Computed values

Crystal & Case & Functional & Remark & Result \\
\hline
a-HfO$_{2}$ on a-In$_{3}$GaZn$_{2}$O$_{8}$ & Zn atom (bonded to 3 O at 1.87 to 2.06 Å and 1 N at 1.94 Å; bonded to the added N; 1.3 Å into the amorphous In3GaZn2O8 from the interface) at N on O's site with added H (charge +2; 1.6 Å into the amorphous In3GaZn2O8 from the interface) in a stack & HSE06 ΔSCF & atoms' shifts narrowly missed their lab check; one small model of the interface; includes a wider rearrangement of the stack; a lower structure may be missing & defect-induced shift in the Zn 2p binding energy of the same atom 0.09 eV \\
non-crystalline In–Ga–Zn oxide with [In]:[Ga]:[Zn] = 2:1:2 & Zn atom (with a share of the trapped electrons; neighbours O at 1.96, 1.99 and 2.30 Å; nearest metal Zn at 2.42 Å; 3.77 Å from the defect) at interstitial H (charge -1; as a hydroxyl; nearest metals Zn at 2.6 Å, In at 2.7 Å, In at 2.7 Å, In at 2.8 Å and Zn at 3.0 Å) & r2SCAN ΔSCF & not checked against measurements; a learned potential made the glass; metals trap two of the electrons, and in HSE06 such forms are almost never as stable as charge +1; includes a lasting rearrangement of the glass; without the cell's charged background, about 0.2 eV higher per unit of positive charge & core-electron binding energy shift ΔCEBE of Zn 2p from the Zn mean in the defect-free film 0.27 eV \\